{"compound": "clean GaN(10-10), with one Si atom in the nearest like top site that isn't bonded to the site", "system": "reaction NH3(g) → NH2* + H* (dissociative adsorption; NH2 goes to the Ga atom and H to the N atom) at two bonded surface atoms (bare Ga and bare N), 1.32 nm² cell", "method": "r2SCAN+rVV10", "remark": "the adsorbed state is at another site", "ΔE_ZPE of the intrinsic activation barrier (adsorbed state → TS) [eV]": -0.14, "ΔE_ZPE of adsorption, prior to reaction [eV]": 0.11}
{"compound": "4H-carborundum", "system": "complex formed by vanadium replacing silicon and hydrogen at an interstitial site, 4H polytype, charge 0, spin 1, on the quasi-cubic site of Si, about Cs symmetry, nucleus: V with 1 H at 1.74 Å and 5 C at 1.97 to 2.54 Å, part of the defect and with the most spin", "method": "HSE06", "site spin magnetisation (Voronoi-cell integration) [electrons]": 1.780, "PAW-sphere s spin population of the atom [electrons]": 0.014, "atomic p spin population ρp (PAW sphere) [electrons]": 0.005, "d-orbital spin population in the atom's PAW sphere [electrons]": 1.762}
{"compound": "IGZO (ZnInGaO4)", "space_group": "R3m", "system": "tantalum replacing zinc, ordered model, q = +3, n_def = 1×10²⁰ cm⁻³, without phonon-carrier scattering", "method": "HSE06 (partly with r2SCAN force constants) + T-matrix and Boltzmann transport", "remark": "the same calculation in r2SCAN missed its lab check on dopants that give free carriers; the defect's scattering is probably a little low; the real, disordered material conducts heat much less well", "average phonon-defect scattering rate at 0.5 THz due to force-constant changes only [ns⁻¹]": 0.059, "average phonon-defect scattering rate at 1 THz due to force-constant changes only [ns⁻¹]": 1.5}
{"compound": "hydroxylated monoclinic ZrO2(-111) surface (4.5 bridging OH/nm²)", "system": "surface O atom (bonded to Zr, and to Ti of the adsorbate; 0.8 Å above the adsorbate-free surface's top heavy atom) beside the adsorbed product of the step O-H* + TiCl4 → O-TiCl3* + HCl, adsorbed at a surface density of 0.75 × 10¹⁴ per cm²", "method": "PBEsol ΔSCF on r2SCAN+rVV10 geometries", "remark": "its lab check passed, but had no case like this; the product may have lower forms", "EB(O 1s) (adsorbate-free surface E_vac = 0, calibrated to one experimental line) [eV]": 535.02, "oxygen 1s core-electron binding energy shift (ΔCEBE) from the same level in the substrate [eV]": 0.19}
{"compound": "hafnium zirconate (HfZrO4)", "space_group": "Pc", "system": "complex formed by aluminum replacing zirconium and tantalum replacing hafnium, polar orthorhombic phase, Hf and Zr in alternate (001) planes, charge -1, spin 1/2, about C1 symmetry, nucleus: Zr with 7 O at 2.05 to 2.31 Å, 3.43 Å from the atom with the most spin", "method": "DD-PBE0 on HSE06 geometries", "remark": "hardly checked against measurements for such a metal; the isotropic part is numerically unsure by about 3 MHz; the isotropic part lacks core polarization", "isotropic component of the ⁹¹Zr hyperfine tensor [MHz]": -3.36}
{"compound": "amorphous multicomponent oxide with In, Ga and Zn cations in a mole ratio of 10:1:1", "system": "O atom (bonded to 3 In; 3.73 Å from the defect) at an O vacancy (charge +2; the missing O was bonded to 4 In; nearest metals In at 2.1 Å, In at 2.4 Å, In at 2.4 Å, In at 2.7 Å and In at 3.6 Å)", "method": "r²SCAN", "remark": "such values missed their lab check; a learned potential made the glass", "nuclear quadrupole coupling constant C_Q of ¹⁷O [MHz]": 5.68, "asymmetry parameter of the nuclear quadrupole interaction": 0.48}
{"compound": "amorphous-phase In2O3", "system": "O atom (bonded to 3 In; 3.66 Å from the defect) at interstitial H (charge +1; as a hydroxyl; nearest metals In at 2.4 Å, In at 2.7 Å, In at 2.8 Å, In at 2.9 Å and In at 3.7 Å)", "method": "r²SCAN", "remark": "such values missed their lab check; a learned potential made the glass", "nuclear quadrupole coupling constant C_Q of ¹⁷O [MHz]": 4.90, "asymmetry parameter of the nuclear quadrupole interaction": 0.44}
{"compound": "β-Si3N4(0001) with surface densities of 6.0 nm⁻² for NH2 and 6.0 nm⁻² for NH", "system": "band of the Si-N stretch of NH2 bonded to Si (one mode per cell) at the reacting site after the step N-Hf(NH2)(NMe2)2* + NH3 → N-Hf(NH2)2(NMe2)* + HNMe2 (earlier: Hf(NMe2)4 binds at N-H and loses NMe2 as HNMe2, then NH3 replaces the grafted group's NMe2 with NH2, releasing HNMe2), cell covering 1.5 square nanometres", "method": "rev-vdW-DF2", "remark": "the product may have lower forms", "⟨d⟩ of the stretching bonds [angstrom]": 1.722}
{"compound": "reaction Ni(EtCp)2(g) + 2/3 Si3H8(g) → NiSi2(s) + 2 cyclo[C(CHCH3)CHCHCHCH](g) + 11/3 H2(g)", "method": "optB88-vdW//rev-vdW-DF2", "remark": "this method missed its lab check, putting depositions too far uphill", "ΔEel for the reaction [eV]": 0.13, "thermodynamic driving force as ΔG of reaction at 200 °C, each gas at 1 bar [eV]": -2.53, "thermodynamic driving force as ΔG of reaction at 300 °C, each gas at 1 bar [eV]": -3.00, "thermodynamic driving force as ΔG of reaction at 400 °C, each gas at 1 bar [eV]": -3.48}
{"compound": "monoclinic HfO2(-111) bearing 2.3 terminal OH, 2.3 bridging OH and 2.3 H2O per nm² (hydroxylated)", "system": "reaction O-H* + HfCl4 → O-HfCl3* + HCl (first ligand exchange), calculated in a cell of 1.31 square nanometers", "method": "HSE06-D3(BJ)//r2SCAN+rVV10", "remark": "r2SCAN+rVV10 missed its lab check on barriers; a higher saddle may lie on the way; other bonds change too; the path ends above the lowest product, and the step's own rise may be far lower; the products lie above the transition state; the saddle covers only part of the step; the saddle may be that of another motion", "overall barrier Eb (biggest climb from any state to a downstream state, up to and including desorption) [eV]": 2.03}
{"compound": "beta-gallia", "system": "complex formed by aluminum replacing gallium and magnesium replacing gallium, energetically preferred configuration in each charge state", "method": "HSE06", "remark": "not checked against measurements", "relaxation volume ΔV_rel of the -1 charge state, Fermi energy at the valence band edge [Å³]": -0.4, "ΔV_rel (q = -1, EF = EC) [Å³]": -7.8, "biaxial strain coefficient of the formation energy ((001) plane, tensile strain positive) in charge state -1, Fermi energy at the valence-band maximum [meV/%]": 1, "slope of defect formation energy vs. tensile strain, uniaxial stress along [100], charge -1, Fermi level at the valence band edge [meV/%]": -2}
{"compound": "vapor-phase conversion of Ga(C2H5)3 and NH2 into Ga(C2H4)(C2H5)2 and NH3 by an abstraction mechanism", "method": "transition-state theory with Eckart tunneling on ωB97M-V//ωB97X-D3(BJ)", "remark": "overstated, as the saddle lies below the reactants", "decadic logarithm of the fraction of reactive collisions in the infinite-pressure limit at 100 °C": 0.0, "decadic logarithm of the fraction of reactive collisions in the infinite-pressure limit at 200 °C": -0.1, "decadic logarithm of the fraction of reactive collisions in the infinite-pressure limit at 300 °C": -0.5, "decadic logarithm of the fraction of reactive collisions in the infinite-pressure limit at 400 °C": -1.0}